{"formula": "CaBa2B2N4", "sg": "R-3m", "case": "(11-23) surface plane", "xc": "r2SCAN", "remark": "may be polar", "surface energy [J/m²]": 1.04}
{"formula": "Ga8Ba4Ge15", "sg": "I-42m", "case": "(112) surface plane", "xc": "r2SCAN", "remark": "may be polar", "surface energy [J/m²]": 0.92}
{"formula": "Nb2AgO6", "sg": "Pbcn", "xc": "r2SCAN", "theoretical band gap [eV]": 0.67}
{"formula": "AlKAs2S5", "sg": "P1", "xc": "r2SCAN", "energy of formation [eV per atom]": -0.75}
{"formula": "Hf5BN4", "sg": "I4/m", "xc": "r2SCAN", "net moment [μB per atom]": 0.00}
{"formula": "Cu4KSe3", "sg": "P4/mmm", "case": "(101) surface plane", "xc": "r2SCAN", "work function [eV]": 3.95}
{"formula": "Ti14V8SiCH3Se42", "sg": "R3", "xc": "r2SCAN+rVV10", "remark": "the magnetic order is undecided", "largest atomic moment [μB]": 2.08, "magnetisation [T]": 0.07, "size of the spin polarisation at Fermi level [%]": 45, "lead of parallel spins over the best other order [meV per magnetic atom]": -1}
{"formula": "FeLa2LiO6", "sg": "R-3", "xc": "r2SCAN+U", "density [g/cm³]": 6.43, "energy above competing phases [meV/atom]": -28}